crystal & functional & maximum local spin moment [μ_B] \\
\hline
cubic perovskite MnCsCl$_3$ & SCAN & 4.400 \\